Relaxed structures from a DFT study of the etch step (*O)2SiF2 + Cl(g) → (*O)SiClF2 + *O• (Cl• breaking the Si-O back bond, from the Si side) on α-quartz SiO2(0001) with 9.7 F per nm²

They can include metastable forms and reference structures, such as a clean host or a free molecule. Learned potentials proposed many of the starting structures, and made any amorphous part.

A slab (ClF14H14O70Si35, net moment 1 μB), relaxed in r2SCAN+rVV10 with the first 56 atoms held:
134
Lattice="12.8783 0 0 -6.4392 11.153 0 0 0 25" pbc="T T F"
O 4.898 0.035 6
H 0.004 0.703 6.009
O 0.299 1.628 6
H 8.283 2.296 6.009
O 8.578 3.221 6
H 3.683 3.89 6.009
O 3.978 4.815 6
H -0.916 5.483 6.009
O -0.621 6.408 6
H 7.363 7.076 6.009
O 7.658 8.001 6
H 2.764 8.669 6.009
O 3.058 9.595 6
H -1.836 10.263 6.009
H 6.634 0.006 6.192
H 2.035 1.599 6.192
H 10.314 3.192 6.192
H 5.714 4.786 6.192
H 1.115 6.379 6.192
H -3.484 7.972 6.192
H 4.794 9.565 6.192
O 7.541 0.274 6.441
O 2.942 1.867 6.441
O -1.658 3.46 6.441
O 6.621 5.053 6.441
O 2.022 6.647 6.441
O -2.578 8.24 6.441
O 5.701 9.833 6.441
Si 4.106 0.968 7.098
Si -0.493 2.562 7.098
Si 7.786 4.155 7.098
Si 3.187 5.748 7.098
Si -1.413 7.341 7.098
Si 6.866 8.935 7.098
Si 2.267 10.528 7.098
O 9.677 0.513 7.697
O 5.077 2.107 7.697
O 0.478 3.7 7.697
O 8.757 5.293 7.697
O 4.157 6.887 7.697
O -0.442 8.48 7.697
O -5.042 10.073 7.697
O -0.869 1.538 8.291
O 7.41 3.131 8.291
O 2.81 4.724 8.291
O -1.789 6.317 8.291
O 6.49 7.911 8.291
O 1.891 9.504 8.291
O -2.709 11.097 8.291
Si 10.744 0.739 8.89
Si 6.144 2.333 8.89
Si 1.545 3.926 8.89
Si -3.054 5.519 8.89
Si 5.225 7.113 8.89
Si 0.625 8.706 8.89
Si -3.974 10.299 8.89
O 6.639 0.921 9.49
O 2.04 2.515 9.489
O 10.319 4.107 9.49
O 5.721 5.702 9.491
O 1.119 7.294 9.49
O -3.478 8.888 9.492
O 4.802 10.48 9.487
O 10.047 1.575 10.087
O 5.446 3.168 10.085
O 0.846 4.763 10.086
O 9.128 6.355 10.086
O 4.523 7.948 10.083
O -0.073 9.542 10.086
O -4.672 11.136 10.085
Si 1.716 1.478 10.687
Si 9.995 3.071 10.687
Si 5.395 4.664 10.687
Si 0.795 6.258 10.688
Si -3.806 7.85 10.687
Si 4.473 9.443 10.682
Si -0.127 11.037 10.687
O 4.847 0.148 11.303
O 0.251 1.742 11.303
O 8.53 3.334 11.304
O 3.929 4.928 11.301
O -0.668 6.526 11.309
O 7.604 8.111 11.298
O 3.005 9.713 11.292
O 7.401 0.077 11.867
O 2.807 1.676 11.863
O -1.793 3.264 11.865
O 6.484 4.854 11.866
O 1.886 6.451 11.864
O -2.718 8.043 11.869
O 5.558 9.632 11.864
Si 4.109 0.963 12.49
Si -0.486 2.559 12.489
Si 7.79 4.149 12.49
Si 3.194 5.745 12.488
Si -1.411 7.34 12.494
Si 6.869 8.931 12.484
Si 2.273 10.526 12.482
O 9.687 0.504 13.094
O 5.087 2.089 13.106
O 0.49 3.69 13.099
O 8.764 5.283 13.099
O 4.169 6.879 13.095
O -0.439 8.473 13.11
O -5.034 10.066 13.08
O -0.869 1.549 13.687
O 7.409 3.137 13.686
O 2.813 4.736 13.686
O -1.793 6.33 13.691
O 6.491 7.923 13.685
O 1.898 9.508 13.676
O -2.722 11.103 13.68
Si 10.808 0.649 14.242
Si 6.212 2.236 14.25
Si 1.613 3.837 14.244
Si -2.994 5.43 14.248
Si 5.29 7.025 14.242
Si 0.704 8.605 14.236
Si -3.932 10.224 14.247
F 6.792 0.825 14.638
F 2.184 2.426 14.641
F 10.455 4.019 14.643
F 5.858 5.612 14.639
F 1.268 7.19 14.622
F 4.937 10.389 14.637
F -3.384 8.811 14.666
F 10.179 1.274 15.528
F 5.593 2.868 15.537
F 0.988 4.463 15.531
F 9.257 6.057 15.533
F 4.661 7.651 15.527
F 0.106 9.225 15.544
F -4.608 10.874 15.498
Cl -1.765 10.86 16.938

A slab (ClF14H14O70Si35, net moment 1 μB), relaxed in r2SCAN+rVV10 with the first 56 atoms held:
134
Lattice="12.8783 0 0 -6.4392 11.153 0 0 0 25" pbc="T T F"
O 4.898 0.035 6
H 0.004 0.703 6.009
O 0.299 1.628 6
H 8.283 2.296 6.009
O 8.578 3.222 6
H 3.683 3.89 6.009
O 3.978 4.815 6
H -0.916 5.483 6.009
O -0.621 6.408 6
H 7.363 7.076 6.009
O 7.658 8.001 6
H 2.764 8.669 6.009
O 3.058 9.595 6
H -1.836 10.263 6.009
H 6.634 0.006 6.192
H 2.035 1.599 6.192
H 10.314 3.192 6.192
H 5.714 4.786 6.192
H 1.115 6.379 6.192
H -3.484 7.972 6.192
H 4.794 9.565 6.192
O 7.541 0.274 6.441
O 2.942 1.867 6.441
O -1.658 3.46 6.441
O 6.621 5.054 6.441
O 2.022 6.647 6.441
O -2.578 8.24 6.441
O 5.701 9.833 6.441
Si 4.106 0.968 7.098
Si -0.493 2.562 7.098
Si 7.786 4.155 7.098
Si 3.186 5.748 7.098
Si -1.413 7.342 7.098
Si 6.866 8.935 7.098
Si 2.267 10.528 7.098
O 9.677 0.514 7.697
O 5.077 2.107 7.697
O 0.478 3.7 7.697
O 8.757 5.293 7.697
O 4.157 6.887 7.697
O -0.442 8.48 7.697
O -5.042 10.073 7.697
O -0.869 1.538 8.291
O 7.41 3.131 8.291
O 2.81 4.724 8.291
O -1.789 6.317 8.291
O 6.49 7.911 8.291
O 1.891 9.504 8.291
O -2.709 11.097 8.291
Si 10.744 0.739 8.89
Si 6.144 2.333 8.89
Si 1.545 3.926 8.89
Si -3.054 5.519 8.89
Si 5.224 7.113 8.89
Si 0.625 8.706 8.89
Si -3.974 10.299 8.89
O 6.625 0.919 9.496
O 2.039 2.518 9.505
O 10.326 4.11 9.491
O 5.728 5.708 9.493
O 1.125 7.298 9.492
O -3.47 8.889 9.489
O 4.79 10.473 9.481
O 10.058 1.578 10.091
O 5.451 3.177 10.083
O 0.856 4.769 10.089
O 9.121 6.355 10.083
O 4.494 7.94 10.071
O -0.079 9.542 10.085
O -4.669 11.137 10.085
Si 1.723 1.474 10.704
Si 10.013 3.074 10.692
Si 5.409 4.668 10.69
Si 0.813 6.263 10.694
Si -3.797 7.85 10.681
Si 4.425 9.435 10.664
Si -0.145 11.035 10.692
O 4.829 0.135 11.317
O 0.254 1.737 11.312
O 8.548 3.338 11.311
O 3.951 4.937 11.319
O -0.65 6.527 11.32
O 7.594 8.125 11.262
O 2.956 9.715 11.262
O 7.378 0.088 11.874
O 2.807 1.667 11.887
O -1.772 3.278 11.865
O 6.509 4.871 11.857
O 1.914 6.467 11.863
O -2.719 8.028 11.867
O 5.489 9.6 11.864
Si 6.846 8.952 12.435
Si 4.13 0.987 12.504
Si -0.472 2.563 12.497
Si 7.816 4.172 12.487
Si 3.221 5.769 12.498
Si -1.4 7.352 12.493
Si 2.258 10.537 12.47
O -4.938 10.123 12.799
O 5.124 2.156 13.027
O 9.691 0.511 13.057
O 0.52 3.682 13.107
O 8.794 5.31 13.08
O 4.214 6.898 13.096
O -0.427 8.495 13.088
O -0.879 1.565 13.696
O 7.433 3.18 13.7
O 2.827 4.772 13.702
O -1.772 6.355 13.706
O 6.517 8.025 13.707
O 1.902 9.53 13.679
O 3.844 0.035 13.763
Si 10.789 0.663 14.227
Si 6.206 2.292 14.215
Si -2.985 5.462 14.247
Si 5.327 7.088 14.247
Si 0.698 8.633 14.232
Si 1.635 3.857 14.255
F 6.754 0.878 14.637
F 5.94 5.694 14.641
F 1.263 7.219 14.628
F 4.913 10.406 14.634
F 2.231 2.462 14.674
F 10.453 4.052 14.662
F -3.089 8.931 14.885
Si -3.27 10.488 15.026
F -4.816 10.776 15.143
F 10.132 1.288 15.5
F 5.541 2.931 15.478
F 0.99 4.483 15.533
F 9.244 6.102 15.516
F 4.677 7.694 15.53
F 0.074 9.261 15.52
Cl -2.413 11.117 16.724
